We ran HSE06 on r²SCAN geometries on an O atom (bonded to 1 In, 1 Ga and 2 Zn; 3.59 Å from the defect) at an O vacancy (charge 0; the missing O was bonded to 1 In, 2 Ga and 1 Zn; nearest metals Ga at 1.8 Å, In at 1.8 Å, Zn at 2.5 Å, Ga at 2.5 Å and Ga at 3.5 Å) in non-crystalline In–Ga–Zn oxide with [In]:[Ga]:[Zn] = 3:2:1 (remark: such values missed their lab check; a learned potential made the glass; the sign means little, as η is near 1) and found that its ¹⁷O quadrupolar coupling constant C_Q is 2.02 MHz. When an O atom (bonded to 2 Ga and 1 Zn; 3.08 Å from the defect) at interstitial H (charge -1; as H on metal; nearest metals In at 1.7 Å, Zn at 2.7 Å, Zn at 2.9 Å, Ga at 3.3 Å and Ga at 3.8 Å) in non-crystalline In–Ga–Zn oxide with [In]:[Ga]:[Zn] = 2:3:1 is calculated with r2SCAN (remark: such values missed their lab check; a learned potential made the glass; usually not the lowest form at this charge; includes a lasting rearrangement of the glass), the ¹⁷O quadrupolar coupling constant C_Q is 5.44 MHz and the electric field gradient asymmetry parameter is 0.16.